Ni$_{2}$BaGe [Pmmn]
functional: r2SCAN
avg. on-site spring constant k of Ba: 50 N/m
avg. on-site spring constant k of Ni: 118 N/m
avg. on-site spring constant k of Ge: 143 N/m

SrGeS$_{2}$ [Pm]
functional: r2SCAN
NLO coefficient d$_{powder}$: 155 pm/V
d$_{max}$ for E(2ω) ∥ E(ω): 277 pm/V
nonlinear optical Miller delta δ$_{M}$: 0.467 pm/V